Computed values

F6 Ru1 Sr1 in C2, monoclinic by r2SCAN (remark: without LO-TO splitting) -> highest-frequency Γ mode without LO–TO splitting 627 cm-1
Al5 Cu1 Te8 in C2, monoclinic by r2SCAN+rVV10 (remark: without LO-TO splitting) -> highest-frequency Γ mode without LO–TO splitting 349 cm-1
Cl5 Pb1 Tl3 in P4₁, tetragonal by r2SCAN+rVV10 (remark: without LO-TO splitting) -> highest-frequency Γ mode without LO–TO splitting 198 cm-1
Cd1 Na6 O4 in P4₂/nmc, tetragonal by r2SCAN (remark: without LO-TO splitting) -> highest-frequency Γ mode without LO–TO splitting 491 cm-1
B2 Cr1 in P6₃/mmc, hexagonal by r2SCAN (remark: without LO-TO splitting) -> highest-frequency Γ mode without LO–TO splitting 1050 cm-1
Cu2Si2As3P in C2 by r2SCAN (remark: without LO-TO splitting) -> highest-frequency Γ mode without LO–TO splitting 439 cm-1
Co1 Na5 O2 S1 in P4/mmm, tetragonal by r2SCAN (remark: without LO-TO splitting) -> highest-frequency Γ mode without LO–TO splitting 757 cm-1
Na4 O4 Pb1 in P1̄, triclinic by r2SCAN (remark: without LO-TO splitting) -> highest-frequency Γ mode without LO–TO splitting 593 cm-1
Ba2 Cr1 F6 in Cmce, orthorhombic by r2SCAN+U (remark: has imaginary modes; without LO-TO splitting) -> highest-frequency Γ mode without LO–TO splitting 524 cm-1
LiLa2SbO6 in P21/c by r2SCAN (remark: without LO-TO splitting) -> highest-frequency Γ mode without LO–TO splitting 660 cm-1
Ca1 O13 Si3 Y4 in P6₃, hexagonal by r2SCAN (remark: without LO-TO splitting) -> highest-frequency Γ mode without LO–TO splitting 1050 cm-1
N2 Ni1 Sr2 in I4/mmm, tetragonal by r2SCAN (remark: without LO-TO splitting) -> highest-frequency Γ mode without LO–TO splitting 742 cm-1
P4 Zn1 in P2₁/c, monoclinic by r2SCAN (remark: has imaginary modes; without LO-TO splitting) -> highest-frequency Γ mode without LO–TO splitting 486 cm-1
BaCu2O3 in Cmmm by PBEsol+U (remark: without LO-TO splitting) -> highest-frequency Γ mode without LO–TO splitting 577 cm-1
Bi1 N1 O5 Sr1 in Cm, monoclinic by r2SCAN (remark: without LO-TO splitting) -> highest-frequency Γ mode without LO–TO splitting 1430 cm-1
Ag1 Cr1 Ge1 Se3 in Cmcm, orthorhombic by r2SCAN (remark: has imaginary modes; without LO-TO splitting) -> highest-frequency Γ mode without LO–TO splitting 282 cm-1